Simulation summary

HSE06 run on Sc2SbTe (#59) finished: volume = 25.7 A^3/atom
r2SCAN+SOC run on CrIr3 (Pm-3m), +1.5% uniaxial strain along [111] finished: near-Fermi-level density of states (DOS, window half-width ≈ 0.2 eV) = 0.699 states/eV per atom, maximum atom-resolved spin moment = 2.511 μB, maximum absolute m_orb over all atomic sites = 0.081 μB
r2SCAN run on Y2Cu4As5 (#139), [110] axis strained uniaxially by +1.6% finished: volume = 17.9 A^3/atom
r2SCAN run on PtO2F (#20) finished: volume = 13.4 A^3/atom
GW (G0W0@r2SCAN) run on BiN2F5 (Immm), -1.5% biaxial strain in the (100) plane finished: calculated minimum direct energy gap = 6.569 eV
PBEsol run on In2Si2O7 (C2/m), +2% uniaxial strain along [001], other dimensions held finished: mean nearest-neighbour (NN) spacing = 1.732 Å, shortest center-to-vertex distance in the Si coordination polyhedron = 1.625 Å, longest Si bond length in the first coordination shell = 1.653 Å
SevenNet-l3i5 (machine-learned potential) run on CsCl-type MnPd, (111) biaxial strain, ε = -1% (remark: not the ground state) finished: E(ε) − E(0) = 2.207 meV per atom, mean in-plane stress (negative in compression) = -2.333 GPa
HSE06 run on Nb5WCo4 (#123) finished: near-Fermi-level density of states (DOS, window half-width ≈ 0.2 eV) = 0.673 states/eV per atom
PBEsol0 run on TiSn3SSe7 (P3m1), -0.75% biaxial strain in the (0001) plane finished: calculated minimum direct energy gap = 1.508 eV
AM05 run on AgCu (#123), [100] axis strained by +2%, remaining dimensions unchanged finished: near-Fermi-level density of states (DOS, window half-width ≈ 0.2 eV) = 0.292 states/eV per atom
QSGW run on ordered Ga0.25Al0.75P (#25), (100) biaxial strain, ε = +1.5% finished: calculated minimum direct energy gap = 2.381 eV
r2SCAN run on TaW3Cu2 (#65) finished: volume = 14.9 A^3/atom
TM run on MgZrPd2 (Fm-3m) finished: near-Fermi-level density of states (DOS, window half-width ≈ 0.2 eV) = 0.663 states/eV per atom, average electron speed at the Fermi level = 4.985 10⁵ m/s
mBEEF run on Ti2S (P63/mmc) finished: near-Fermi-level density of states (DOS, window half-width ≈ 0.2 eV) = 0.720 states/eV per atom
HSE06 run on Pb2Zn3SeTe4 (#107) (remark: doubtful: it includes the strain energy of another functional's geometry) finished: formation energy per atom = -0.28 eV per atom
MACE-MPA-0 (machine-learned potential) run on TmZnIn (#194) finished: volume = 22.0 A^3/atom